Simulation summary

- hydroxylated (0001) surface of α-Al₂O₃ at a bridging OH coverage of 15.3 nm⁻², band of the bend of OH bonded to two Al (the highest in wavenumber of 3 such; 3 modes per cell) at the reacting site before the step O-H* + SiMe3(NMe2) → O-SiMe3* + HNMe2, 1.4 nm² supercell: GGA-PBEsol (remark: not checked against measurements) out-of-plane IR intensity per cell 26 km/mol
- hydroxylated α-cristobalite SiO₂(101) (single silanols, 4.9 OH/nm²), band of the bend of OH bonded to Si (2 modes per cell) at the reacting site after the step O-H* + Si(nPr)Cl3 → O-SiCl3* + C3H8, 1.6 nm² supercell: rev-vdW-DF2 (remark: not checked against measurements; the product may have lower forms; less sure, as it couples to atoms that were held) out-of-plane IR intensity per cell 77 km/mol
- hydroxylated cubic bixbyite In₂O₃(111) at a bridging OH coverage of 3.4 per nm², band of the umbrella of CH3 bonded to Si (3 modes per cell) at the reacting site after the step O-H* + SiMe3(NMe2) → O-SiMe3* + HNMe2, 1.8 nm² supercell: GGA-PBEsol (remark: not checked against measurements; the product may have lower forms; rough, from few k-points) integrated IR absorption intensity per cell, summed over both in-plane polarisations 100 km/mol
- Si(111), with one H on each top Si atom, band of the antisymmetric C-H stretch of CH3 bonded to Si (6 modes per cell) at the reacting site after the step Si-H* + SiMe3(NMe2) → Si-SiMe3* + HNMe2, 1.2 nm² cell: r2SCAN+rVV10 (remark: not checked against measurements; this method's intensities are noisy on Si and Ge, and weak ones by twofold or more; the product may have lower forms) out-of-plane IR intensity per cell 17 km/mol
- hydroxylated (-111) surface of monoclinic HfO₂ with 2.3 terminal OH/nm² and 2.3 bridging OH/nm², band of the bend of OH bonded to two Hf (the 3rd highest in wavenumber of 3 such; one mode per cell) at the reacting site after the step O-H* + MoO2Cl2 → O-MoO2Cl* + HCl, 1.3 nm² supercell: r2SCAN+rVV10 (remark: not checked against measurements; the product may have lower forms) out-of-plane IR intensity per cell 13 km/mol
- β-phase Si₃N₄ (0001) surface with areal densities of 6.0 NH₂/nm² and 6.0 NH/nm², band of the bend of NH bonded to two Si (the highest in wavenumber of 3 such; one mode per cell) at the reacting site after the step N-H* + SiMe3Cl → N-SiMe2Cl* + CH4, 1.5 nm² supercell: GGA-PBEsol (remark: not checked against measurements; the product may have lower forms) out-of-plane IR intensity per cell 85 km/mol
- Ge(100)-(2×1) with 0.5 ML OH and 0.5 ML H (one of each on every dimer, OH all on one side of the row), band of the rock of CH3 bonded to Si (the highest in wavenumber of 3 such; 3 modes per cell) at the reacting site after the step O-H* + SiMe3(NMe2) → O-SiMe3* + HNMe2, 1.3 nm² supercell: GGA-PBEsol (remark: not checked against measurements; the product may have lower forms) out-of-plane IR intensity per cell 18 km/mol
- AlN(10-10), with one NH2 on each top Al and one H on each top N, band of the scissor of NH2 bonded to Al (6 modes per cell) at the reacting site before the step N-H* + HfCl4 → N-HfCl3* + HCl, 0.9 nm² cell: rev-vdW-DF2 (remark: not checked against measurements) out-of-plane IR intensity per cell 96 km/mol